Calculations on the (111) IrMn3 surface [Pm-3m, cubic] (4.1 Å thick film) with PBEsol+SOC yield a DOS near E_F (about ±0.2 eV) of 1.081 states/eV per atom.
Calculations on the (001) Ag2Pd5 surface [C2/c, monoclinic] (10.7 Å thick film) with HISS yield a DOS near E_F (about ±0.2 eV) of 0.702 states/eV per atom.
Calculations on AlY3Se2 [Immm, orthorhombic] with r2SCAN-L yield a DOS near E_F (about ±0.2 eV) of 0.219 states/eV per atom.
Calculations on the (100) SnAl2Sr3Ge surface [Imm2, orthorhombic] (8.7 Å thick film) with r²SCAN (remark: doubtful) yield a DOS near E_F (about ±0.2 eV) of 0.346 states/eV per atom.
Calculations on the (100) surface of Zr2PtSi2 [P4/mbm] (9.5 Å film) with LDA yield a DOS near E_F (about ±0.2 eV) of 0.577 states/eV per atom.
Calculations on the (101) Zn2Rh3Mo surface [P4/mmm, tetragonal] (8.2 Å thick film) with HSE yield a DOS near E_F (about ±0.2 eV) of 0.482 states/eV per atom.
Calculations on the (010) W2ZrHfC4 surface [C2/m, monoclinic] (7.9 Å thick film) with r2SCAN+SOC yield a DOS near E_F (about ±0.2 eV) of 0.410 states/eV per atom.
With HSE, we obtain for the (100) surface of PdAu3In2 [C2/m] (11.9 Å film) a DOS near E_F (about ±0.2 eV) of 0.247 states/eV per atom.